DFT results

Task: estimate the DFT-r2SCAN result for a P-on-S substitution (P_S) in zinc-blende ZnS (space group F-43m) (charge +3, C1 symmetry, local vibrational mode: the 3rd highest of 4 found about its light atoms, mostly of atoms other than the defect's P, in a phonon gap) (remark: its lab check passed, but had no case like this; the defect has a further local mode, which wasn't calculated; the cell may be too small).
Answer: isotope shift of the harmonic wavenumber (³⁴S in place of ³²S at an S 2.19 Å from the defect's P) -3.2 cm-1

Task: estimate the DFT-r2SCAN result for the C-C pair (C_O–C_O) in ferroelectric orthorhombic HfO2 (charge +4, at a 4-fold site of O, C1 symmetry, local vibrational mode: the 3rd highest of 4) (remark: its lab check passed, but had no case like this).
Answer: isotope shift of the harmonic wavenumber (¹³C in place of ¹²C at both of the defect's C) -15.7 cm-1

Q: What does DFT-r2SCAN give for the Si-O pair (Si_Y–O_i) in cubic Y2O3 (space group Ia-3) (charge +1, C1 symmetry, local vibrational mode: the 2nd highest of 5, mainly a stretch of O-Si) (remark: its lab check passed, but had no case like this)?
A: The isotope shift of the harmonic wavenumber (³⁰Si in place of ²⁸Si at the defect's Si) is -12.7 cm-1 and the isotope shift of the harmonic wavenumber (¹⁸O in place of ¹⁶O at an O 1.65 Å from the defect's Si) is -15.7 cm-1.

Task: estimate the DFT-r2SCAN result for Be on In's site next to Mg on In's site in zinc-blende InP (space group F-43m) (charge 0, Cs symmetry, local vibrational mode: the 11th highest of 11 found about its light atoms, in a phonon gap) (remark: its lab check passed, but had no case like this; the defect has a further local mode, which wasn't calculated; further local modes may be missing).
Answer: isotope shift of the harmonic wavenumber (²⁶Mg in place of ²⁴Mg at the defect's Mg) -1.8 cm-1

Q: What does DFT-r2SCAN give for the B-B pair (B_Si–B_Si) in 3C-SiC (3C polytype, charge 0, Cs symmetry, local vibrational mode: the highest of 4, mainly a stretch of C-B) (remark: may lie within the host's longitudinal optical band)?
A: The isotope shift of the harmonic wavenumber (¹⁰B in place of ¹¹B at both of the defect's B) is 22.0 cm-1.

Q: What does DFT-r2SCAN give for W on In's site next to interstitial O in bixbyite In2O3 (space group Ia-3) (charge +1, C1 symmetry, local vibrational mode: the 2nd highest of 5) (remark: its lab check passed, but had no case like this)?
A: The isotope shift of the harmonic wavenumber (¹⁸O in place of ¹⁶O at the defect's O) is -10.3 cm-1 and the isotope shift of the harmonic wavenumber (¹⁸O in place of ¹⁶O at an O 2.39 Å from the defect's O) is -17.3 cm-1.

Q: What does DFT-r2SCAN give for the C-Ga pair (C_As–Ga_As) in zinc-blende GaAs (charge -1, Cs symmetry, local vibrational mode: the highest of 3) (remark: the structure may be metastable in r2SCAN; a nearby empty level may soften the modes too much; may depend on the cell's size and k-points)?
A: The isotope shift of the harmonic wavenumber (¹³C in place of ¹²C at the defect's C) is -21.5 cm-1.

Q: What does DFT-r2SCAN give for the N-vacancy pair (N_O–V_O) in cuprite (Cu2O) (charge -1, Cs but nearly C3v symmetry, local vibrational mode: the 2nd highest of 3) (remark: its lab check passed, but had no case like this; the structure may be metastable in r2SCAN)?
A: The isotope shift of the harmonic wavenumber (¹⁵N in place of ¹⁴N at the defect's N) is -18.2 cm-1.

Q: What does DFT-r2SCAN give for Mg on C's site next to interstitial C in C (space group Fd-3m) (charge -1, C1 but nearly Cs symmetry, local vibrational mode: the 2nd highest of 2 found about its light atoms, mostly of atoms other than the defect's C)?
A: The isotope shift of the harmonic wavenumber (¹³C in place of ¹²C at a nearby C) is -30.2 cm-1.